First-principles data

According to MACE-MPA-0 (machine-learned potential), Ba2SrZr2PbO9 (P-3m1) (remark: doubtful: the cell and its end members may not have kept one structure) has an enthalpy of mixing ΔH_mix from the P-3m1 end members Ba3Zr2PbO9 and Sr3Zr2PbO9 of -1.054 meV/atom.
According to DFT-HSE06, BaSr2Zr2PbO9 (P3m1) (remark: doubtful: the cell and its end members may not have kept one structure) has an enthalpy of mixing ΔH_mix from the P-3m1 end members Ba3Zr2PbO9 and Sr3Zr2PbO9 of 0.371 meV/atom.